DFT results

transition-state theory on HSE06-D3(BJ)//r²SCAN+rVV10 run on amorphous SiO2 with 4.1 OH per 100 Å² of surface, reaction O-H* + Mo(PhEt)2 → O-Mo(PhEt)(PhEt·H)* (Mo(PhEt)2 = bis(ethylbenzene)molybdenum) at a full inhibitor layer of (dimethylamino)trimethylsilane (bound by SiMe3(NMe2) + H* → SiC3H9* + C2H7N; 2.8 per nm²), supercell area 1.45 nm², p_gas = 10 Pa (remark: not checked against measurements; a spectator ligand has slipped on or left its metal; an unconfirmed saddle; one patch of a glass that a learned potential made; the slab has a lower form; with estimated vibrations) finished: Arrhenius parameter Ea for the rate constant from the adsorbed state at 250 °C = 3.86 eV, log10(k/s⁻¹) from the adsorbed state at 250 °C = -24.4, log10 kr (reverse reaction, kr in s⁻¹) at 250 °C = 10.1, log10 of the forward rate per site in s⁻¹ at 250 °C, ignoring the reverse reaction = -32.5
transition-state theory on optB88-vdW//r²SCAN+rVV10 run on clean ruthenium (0001) surface, reaction Ti(NMe2)4 → C8H23N4Ti* + H* (by C-H scission; Ti(NMe2)4 = tetrakis(dimethylamido)titanium) at a full inhibitor layer of butanethiol (bound by BuSH → C4H9S* + ½ H2; 5.7 per nm²), supercell area 1.57 nm², p_gas = 10 Pa (remark: not checked against measurements; a surface atom is drawn up, over an unknown barrier; from a constrained structure, not a true saddle; with estimated vibrations) finished: Arrhenius parameter Ea for the rate constant from the adsorbed state at 250 °C = 4.84 eV, log10(k/s⁻¹) from the adsorbed state at 250 °C = -38.5, log10 of the reactive sticking coefficient at 250 °C = -50.6
transition-state theory on rev-vdW-DF2//r²SCAN+rVV10 run on amorphous HfO2 with 6.7 OH per 100 Å² of surface, reaction [C2H3O2]* + HfCp2Cl2 → Cl* + [C2H3O2]Hf(C5H5)2Cl* (HfCp2Cl2 = dichlorobis(cyclopentadienyl)hafnium) at a full inhibitor layer of acetic acid (bound by AcOH + OH* → C2H3O2* + H2O; 6.7 per nm²), supercell area 1.19 nm², p_gas = 10 Pa (remark: not checked against measurements; a higher saddle may lie on the way; an unconfirmed saddle; one patch of a glass that a learned potential made; with estimated vibrations) finished: Arrhenius parameter Ea for the rate constant from the adsorbed state at 250 °C = 1.37 eV, log10(k/s⁻¹) from the adsorbed state at 250 °C = -1.5, log10 of the forward rate per site in s⁻¹ at 250 °C, ignoring the reverse reaction = -8.1
transition-state theory on r²SCAN+rVV10 run on amorphous Al2O3 with 7.2 OH per 100 Å² of surface, reaction O-H* + Mo(PhEt)2 → O-Mo(PhEt)(PhEt·H)* (Mo(PhEt)2 = bis(ethylbenzene)molybdenum) at a full inhibitor layer of (dimethylamino)trimethylsilane (bound by SiMe3(NMe2) + H* → SiC3H9* + C2H7N; 2.7 per nm²), less one molecule per cell,, supercell area 1.11 nm², p_gas = 10 Pa (remark: not checked against measurements; crowded by its periodic images; one patch of a glass that a learned potential made; the slab has a lower form; with estimated vibrations) finished: Arrhenius parameter Ea for the rate constant from the adsorbed state at 250 °C = 1.62 eV, base-10 logarithm of the Arrhenius A factor for reaction from the adsorbed precursor state in s⁻¹ at 250 °C = 12.2, log10(k/s⁻¹) from the adsorbed state at 250 °C = -3.3, log10 of the forward rate per site in s⁻¹ at 250 °C, ignoring the reverse reaction = -9.6
transition-state theory on rev-vdW-DF2//r²SCAN+rVV10 run on clean copper (111) surface, reaction HfCp(NMe2)3 → C11H22HfN3* + H* (by C-H scission; HfCp(NMe2)3 = (cyclopentadienyl)tris(dimethylamido)hafnium) at a full inhibitor layer of methanethiol (bound by MeSH → CH3S* + ½ H2; 6.1 per nm²), less one molecule per cell,, supercell area 1.48 nm², p_gas = 10 Pa (remark: not checked against measurements; an unconfirmed saddle; the inhibitors move aside, over an unknown barrier; with estimated vibrations) finished: Arrhenius parameter Ea for the rate constant from the adsorbed state at 250 °C = 0.85 eV, log10(k/s⁻¹) from the adsorbed state at 250 °C = 4.6, log10 of the reactive sticking coefficient at 250 °C = -8.3
transition-state theory on rev-vdW-DF2//r²SCAN+rVV10 run on amorphous Si3N4 with 4.3 NH2 and 4.3 NH per 100 Å² of surface, reaction [C6H4N3]* + MoO2Cl2 → Cl* + [C6H4N3]MoO2Cl at a full inhibitor layer of benzotriazole (bound by benzotriazole + NH2* → C6H4N3* + NH3; 3.4 per nm²), supercell area 1.16 nm², p_gas = 10 Pa (remark: not checked against measurements; an unconfirmed saddle; its edge-sharing tetrahedra may be unusually reactive; one patch of a glass that a learned potential made; the slab has a lower form; with estimated vibrations) finished: Arrhenius parameter Ea for the rate constant from the adsorbed state at 400 °C = 1.50 eV, log10(k/s⁻¹) from the adsorbed state at 400 °C = 2.0, log10 kr (reverse reaction, kr in s⁻¹) at 400 °C = 9.7, log10 of the reactive sticking coefficient at 400 °C = -11.4
transition-state theory on optB88-vdW//r²SCAN+rVV10 run on clean TiN(100) surface, reaction Si(nPr)(OMe)3 → Si(nPr)(OMe)2* + OMe* (Si(nPr)(OMe)3 = trimethoxy(propyl)silane), supercell area 1.16 nm², p_gas = 10 Pa (remark: r2SCAN+rVV10 missed its lab check on sticking probabilities; crowded by its periodic images) finished: Arrhenius parameter Ea for the rate constant from the adsorbed state at 250 °C = 0.81 eV, log10(k/s⁻¹) from the adsorbed state at 250 °C = 6.0, log10 kr (reverse reaction, kr in s⁻¹) at 250 °C = 6.4, log10 of the forward rate per site in s⁻¹ at 250 °C, ignoring the reverse reaction = 4.2
transition-state theory on optB88-vdW//r²SCAN+rVV10 run on clean tungsten (110) surface, reaction Hf(OtBu)4 → C16H35HfO4* + H* (by C-H scission; Hf(OtBu)4 = tetrakis(tert-butoxo)hafnium) at a full inhibitor layer of trimethoxy(propyl)silane (bound by Si(nPr)(OMe)3 → SiC5H13O2* + CH2O* + ½ H2; 2.0 per nm²), less one molecule per cell,, supercell area 1.48 nm², p_gas = 10 Pa (remark: not checked against measurements; the reference layer relaxed to a lower form; with estimated vibrations) finished: Arrhenius parameter Ea for the rate constant from the adsorbed state at 250 °C = 0.53 eV, log10(k/s⁻¹) from the adsorbed state at 250 °C = 4.6, log10 kr (reverse reaction, kr in s⁻¹) at 250 °C = 2.6, log10 of the reactive sticking coefficient at 250 °C = -1.8
transition-state theory on ωB97M-V//r²SCAN+rVV10 run on amorphous TiO2 with 4.1 OH per 100 Å² of surface, reaction O-H* + Ru(tmm)(CO)3 → O-Ru(CO)3(tmm·H)* (Ru(tmm)(CO)3 = tricarbonyl(trimethylenemethane)ruthenium) at a full inhibitor layer of bis(dimethylamino)dimethylsilane (bound by SiMe2(NMe2)2 + H* → SiC4H12N* + C2H7N; 2.0 per nm²), less one molecule per cell,, supercell area 1.46 nm², p_gas = 10 Pa (remark: not checked against measurements; one patch of a glass that a learned potential made; with estimated vibrations) finished: Arrhenius parameter Ea for the rate constant from the adsorbed state at 250 °C = 1.42 eV, log10(k/s⁻¹) from the adsorbed state at 250 °C = -0.9, log10 kr (reverse reaction, kr in s⁻¹) at 250 °C = -0.2, log10 of the forward rate per site in s⁻¹ at 250 °C, ignoring the reverse reaction = -7.0
transition-state theory on r²SCAN+rVV10 run on Si(100)-2×1:H, with a single H on every dimer atom, reaction Si-H* + BCl3 → Si-Cl* + BHCl2, supercell area 1.18 nm², p_gas = 10 Pa (remark: this method missed its lab check on sticking probabilities) finished: Arrhenius parameter Ea for the rate constant from the adsorbed state at 250 °C = 0.63 eV, base-10 logarithm of the Arrhenius A factor for reaction from the adsorbed precursor state in s⁻¹ at 250 °C = 11.6, log10(k/s⁻¹) from the adsorbed state at 250 °C = 5.5, log10 kr (reverse reaction, kr in s⁻¹) at 250 °C = 5.7, log10 of the reactive sticking coefficient at 250 °C = -8.4
transition-state theory on rev-vdW-DF2//r²SCAN+rVV10 run on bare C54-TiSi2(001), reaction Hf(NMe2)4 → C8H23HfN4* + H* (by C-H scission; Hf(NMe2)4 = tetrakis(dimethylamido)hafnium) at a full inhibitor layer of (dimethylamino)trimethylsilane (bound by SiMe3(NMe2) → SiC3H9* + C2H6N*; 1.3 per nm²), 1.57 nm² cell, gas at 10 Pa (remark: not checked against measurements; the slab has a lower form; with estimated vibrations) finished: Arrhenius parameter Ea for the rate constant from the adsorbed state at 250 °C = 0.96 eV, log10(k/s⁻¹) from the adsorbed state at 250 °C = -1.1, log10 kr (reverse reaction, kr in s⁻¹) at 250 °C = 7.9, log10 of the reactive sticking coefficient at 250 °C = -15.3
transition-state theory on optB88-vdW//r²SCAN+rVV10 run on bare Mo(110), reaction Ru(C6H6)(chd) → Ru(C6H6)* + chd* (Ru(C6H6)(chd) = (benzene)(1,3-cyclohexadiene)ruthenium), 1.12 nm² cell, gas at 10 Pa (remark: r2SCAN+rVV10 missed its lab check on sticking probabilities; crowded by its periodic images; from a constrained structure, not a true saddle; the adsorbed molecule has a nearly broken bond; with estimated vibrations) finished: Arrhenius parameter Ea for the rate constant from the adsorbed state at 250 °C = 0.95 eV, log10(k/s⁻¹) from the adsorbed state at 250 °C = 3.8, log10 of the forward rate per site in s⁻¹ at 250 °C, ignoring the reverse reaction = 3.7
transition-state theory on r²SCAN+rVV10 run on clean platinum (111) surface, reaction Ru(tmm)(CO)3 → Ru(tmm)(CO)2* + CO* (Ru(tmm)(CO)3 = tricarbonyl(trimethylenemethane)ruthenium) at a full inhibitor layer of trimethoxy(propyl)silane (bound by Si(nPr)(OMe)3 → SiC6H15O3* + ½ H2; 1.8 per nm²), supercell area 1.67 nm², p_gas = 10 Pa (remark: not checked against measurements; from a constrained structure, not a true saddle; the inhibitors move aside, over an unknown barrier; the top may be a constrained point on the way into the layer; with estimated vibrations) finished: Arrhenius parameter Ea for the rate constant from the adsorbed state at 250 °C = 0.06 eV, base-10 logarithm of the Arrhenius A factor for reaction from the adsorbed precursor state in s⁻¹ at 250 °C = 12.1, log10(k/s⁻¹) from the adsorbed state at 250 °C = 11.5, log10 kr (reverse reaction, kr in s⁻¹) at 250 °C = 7.2, log10 of the forward rate per site in s⁻¹ at 250 °C, ignoring the reverse reaction = 2.7
transition-state theory on r²SCAN+rVV10 run on clean cobalt (0001) surface, reaction HfCp(OMe)3 → C8H13HfO3* + H* (by C-H scission; HfCp(OMe)3 = (cyclopentadienyl)trimethoxohafnium), supercell area 0.84 nm², p_gas = 10 Pa (remark: this method missed its lab check on sticking probabilities; crowded by its periodic images) finished: Arrhenius parameter Ea for the rate constant from the adsorbed state at 250 °C = 0.60 eV, base-10 logarithm of the Arrhenius A factor for reaction from the adsorbed precursor state in s⁻¹ at 250 °C = 13.0, log10(k/s⁻¹) from the adsorbed state at 250 °C = 7.3, log10 kr (reverse reaction, kr in s⁻¹) at 250 °C = 5.1, log10 of the reactive sticking coefficient at 250 °C = 0.0
transition-state theory on HSE06-D3(BJ)//r²SCAN+rVV10 run on Cu2O(100) with 5.6 bridging OH per nm² (a model of copper's native oxide), reaction HfI4 → HfI3* + I* (with one of the surface's OH pulled off it and onto the Hf in the product's settled form), 1.43 nm² cell, gas at 10 Pa (remark: r2SCAN+rVV10 missed its lab check on sticking probabilities; a lower path may exist; includes a rearrangement of the surface; the saddle covers only part of the step) finished: Arrhenius parameter Ea for the rate constant from the adsorbed state at 250 °C = 0.39 eV, log10(k/s⁻¹) from the adsorbed state at 250 °C = 8.7
transition-state theory on rev-vdW-DF2//r²SCAN+rVV10 run on amorphous Ta2O5 with 4.7 OH per 100 Å² of surface, reaction O-H* + Ru(tmm)(CO)3 → O-Ru(CO)3(tmm·H)* (Ru(tmm)(CO)3 = tricarbonyl(trimethylenemethane)ruthenium) at a full inhibitor layer of acetic acid (bound by AcOH + OH* → C2H3O2* + H2O; 3.9 per nm²), less one molecule per cell,, supercell area 1.27 nm², p_gas = 10 Pa (remark: not checked against measurements; one patch of a glass that a learned potential made; the slab has a lower form; with estimated vibrations) finished: Arrhenius parameter Ea for the rate constant from the adsorbed state at 250 °C = 0.97 eV, log10(k/s⁻¹) from the adsorbed state at 250 °C = 3.3, log10 kr (reverse reaction, kr in s⁻¹) at 250 °C = 8.4, log10 of the forward rate per site in s⁻¹ at 250 °C, ignoring the reverse reaction = -1.5